Computed values

Within r2SCAN ΔSCF on r2SCAN+rVV10 geometries, a surface Ru atom (bonded to H and 9 Ru, and to C of the adsorbate; 1.2 Å below the adsorbate-free surface's top heavy atom) beside intact adsorbed (benzene)(1,3-cyclohexadiene)ruthenium on Ru(0001), with a quarter layer of O in hcp hollows (2×2) (coverage 0.99 per nm²) (remark: its lab check passed, but had no case like this) is found to have a BE(Ru 3d5/2) relative to the Fermi edge with single-line experimental calibration of 279.59 eV, a ΔBE(Ru 3d5/2) vs. the substrate peak of -0.41 eV, an initial-state contribution to the Ru 3d5/2 core-level shift relative to the substrate peak of -0.40 eV and a Ru 3d5/2 core-level shift from the substrate line (final-state part only) of -0.01 eV. Within r2SCAN ΔSCF on r2SCAN+rVV10 geometries, a surface Ru atom (bonded to 6 Al and 4 Ru, and to Si of the adsorbate; 0.1 Å above the adsorbate-free surface's top heavy atom; one of 2 alike) beside reacted SiCl2 (split into ClSi (on Al and Ru) and Cl (on Al and Ru)) on bare RuAl(110) (coverage 1.00 per nm²) (remark: its lab check passed, but had no case like this; its calibration, in a metal, may not carry over; other products may be lower) is found to have a BE(Ru 3d5/2) relative to the Fermi edge with single-line experimental calibration of 278.82 eV.